DFT results

Q: What does PBEsol on rescaled r²SCAN geometries give for a freestanding 1.81-nm-thick (111)-oriented thin film of cubic RuAl (ruthenium monoaluminide) (Pm-3m, No. 221) (21 atomic layers, both faces Al-terminated) (remark: not checked against measurements)?
A: The per-atom excess energy E_exc vs. bulk (0 K, extra atoms vs. Al metal) is 0.190 eV/atom and the excess energy per unit nominal surface area at 0 K with metallic aluminum as the reference for surplus atoms is 2.08 J/m2.

Q: What does HSE06 hybrid DFT give for a Si atom (bonded to 1 H at 1.53 Å, 2 O at 1.67 to 1.68 Å and 2 Si at 2.37 to 2.58 Å; bonded to the added H; 0.4 Å into the Si0.75Ge0.25 from the interface) at interstitial H (charge -1; 0.7 Å into the amorphous SiO2 from the interface) in a stack of Si0.75Ge0.25(001)/SiO2 heterostructure with the Si0.75Ge0.25 epitaxially strained to Si (remark: one small model of the interface; the alloy is an ordered stand-in)?
A: The IAO atomic charge of silicon in the electronic ground state is 1.02 e.

Task: estimate the PBE0-D3(BJ)//ωB97X-D3(BJ) result for the gas-phase ion-pair formation e⁻ + MoO2Cl2(py) → MoO2Cl(py)⁺ + Cl⁻ + e⁻ (py: pyridine) (remark: not checked against measurements).
Answer: thermochemical threshold at 0 K 6.62 eV

Task: estimate the r²SCAN+rVV10 result for rock salt AlN with Dy on 33.3% of the cation sites (stress-free, one quasi-random Al32Dy16N48 cell).
Answer: average Bader charge of Al 2.49 e, average Bader charge of Dy 1.90 e and average Bader charge of N -2.29 e

Q: What does r²SCAN with HSE06 band edges give for an As atom occupying a N lattice site (As(N)) in GaN (gallium mononitride)?
A: The ZPL of the conduction-band-to-defect transition (initial charge state +1) is 2.41 eV, the Franck–Condon relaxation energy on electron trapping by the +1 charge state is 0.39 eV, the mean phonon energy ħω for electron capture at q = +1 is 61 meV, the lower bound on the HR factor for electron capture at charge +1 is 6.3, the classical barrier for nonradiative electron capture in the +1 charge state is 2.63 eV and the PL band width W(300 K) for electron capture by the +1 state is 0.40 eV.

Q: What does r²SCAN+rVV10//rev-vdW-DF2 give for Al(CH2CHCH2)I(a) → AlI(a) + CH2CHCH2(a), IrAl(110), Al/Ir termination (remark: the same calculation in rev-vdW-DF2 missed its lab check)?
A: The activation energy (Ea) relative to the adsorbed reactant state is 0.33 eV.

Task: estimate the r²SCAN-D4//ωB97X-D3(BJ) result for gaseous Mo(allyl)(CO) (name: (allyl)(carbonyl)molybdenum) (remark: not checked against measurements; a ground state's spin is unsure).
Answer: vertical ionization energy 6.75 eV, adiabatic ionization potential 6.66 eV, electron affinity (vertical) 0.94 eV, adiabatic electron affinity (AEA) 1.00 eV and negative-ion vertical detachment energy 0.99 eV

Q: What does LAK + Boltzmann transport with a constant mean free path give for LuNiAl4 (Cmcm) (r2SCAN structure, axes a < c < b) (remark: the same calculation in r2SCAN missed its lab check; so anisotropic that a polycrystal's value can lie far from the mean)?
A: The effective carrier density derived from the magnitude of the averaged Hall coefficient at 295 K is 4.00 ×10²² cm⁻³ and the μH(295 K) per nm of mean free path is 0.960 cm²/(V s).

Q: What does rev-vdW-DF2//r²SCAN+rVV10 give for the reaction OH(surface) + HCl(g) → Cl(surface) + H2O(g) on hydroxylated monoclinic HfO2(001) surface bearing 7.6 bridging OH/nm², after 1.9 OH/nm² were substituted by Cl (1.05 nm² cell) (remark: not checked against measurements)?
A: The mean energy change of the reaction on going from zero to this coverage is -0.02 eV and the mean ΔE_rxn from 0.9 nm⁻² up to this coverage is -0.12 eV.

Task: estimate the r²SCAN+rVV10//rev-vdW-DF2 result for cyclo[CH(CH3)CH2CH2CH2CH2](ads) on Ir(111) (remark: the same calculation in rev-vdW-DF2 missed its lab check).
Answer: E_ads (negative if bound) -1.00 eV and E_form using CH4 gas and H2 gas as references 3.55 eV

Task: estimate the transition-state theory on r²SCAN+rVV10 result for tricarbonyl(1,3-cyclohexadiene)ruthenium adsorbed on a full inhibitor layer of acetic acid (bound by AcOH + OH* → C2H3O2* + H2O; 3.4 per nm²) on a-SiO2 slab with 4.1 surface OH per nm² (1.45 nm² cell) (remark: not checked against measurements; one patch of a glass that a learned potential made; the slab has a lower form; with estimated vibrations).
Answer: activation energy for molecular desorption from the Arrhenius equation at 250 °C 0.62 eV, base-10 logarithm of the Arrhenius A factor for non-dissociative desorption in s⁻¹ at 250 °C 18.1, log10 k_des (k_des in s⁻¹) for desorption of the intact molecule at 150 °C 10.6, log10 k_des (k_des in s⁻¹) for desorption of the intact molecule at 250 °C 12.1 and log10 k_des (k_des in s⁻¹) for desorption of the intact molecule at 350 °C 13.0

Task: estimate the r²SCAN with semicore states result for a Zn atom (bonded to 4 O at 1.91 to 2.19 Å) in amorphous In-Zn oxide (In:Zn = 1:3) (defect-free, quenched sample 4) (remark: such values missed their lab check; a learned potential made the glass).
Answer: ⁶⁷Zn NMR quadrupolar coupling parameter C_Q -28.0 MHz

Task: estimate the ωB97M-V//ωB97X-D3(BJ) result for the gas-phase dissociation CoOI2⁻ → CoOI⁻ + I (remark: not checked against measurements).
Answer: ΔE of dissociation at 0 K 2.21 eV

Q: What does DD-RSH-CAM + a hydrogenic model with r²SCAN's band mass give for an interstitial Ag atom (Ag(i)) in bixbyite diindium trioxide (remark: a lower state may be missing; less sure for a partly filled d or f shell; the host's gap may be too wide; this method missed its lab check)?
A: The trap level Et − Ev (+/0) is 3.65 eV and the trap depth Ec − Et (+/0) is 0.03 eV.

Task: estimate the scalar-relativistic r²SCAN result for the Fe–Se pair (neutral atoms, isolated) (lowest electronic state found, spin-unrestricted).
Answer: ⟨S**2⟩ at r = 0.25 Å 2.00, ⟨S**2⟩ at r = 0.3 Å 2.00, ⟨S**2⟩ at r = 0.35 Å 2.01, ⟨S**2⟩ at r = 0.4 Å 2.00, ⟨S**2⟩ at r = 0.45 Å 2.01 and ⟨S**2⟩ at r = 0.5 Å 2.03

Q: What does r2SCAN meta-GGA give for a Si dangling bond (backed by two Si and one O) near the interface of HfSiO4 on Si(001) (0.6 Å into the Si from interface 2, the lower (001) face of Si against HfSiO4, total charge +1, reaction: Si-H + H on an anion → bare Si + H2) (remark: one path at one site in one model; the same calculation in HSE06 missed its lab check)?
A: The transition-state energy relative to the isolated neutral dangling bond, gas-phase H2 and a hole at the Si valence-band maximum is 0.14 eV and the final-state energy EFS measured from the separated neutral dangling bond, gas-phase H2 and hole at the top of the Si valence band is -0.04 eV.